The (210) surface of HfSi (space group Pnma) (outer planes as cut: Hf2/Hf2/Si2/Si2 at depths of 0.0/0.5/0.7/2.4 Å, axes: 6.9 × 3.8 × 5.2 Å) was studied in optB88-vdW//rev-vdW-DF2 (remark: not checked against measurements), where its surface energy (at mid-range chemical potentials) equals 2.89 J/m2.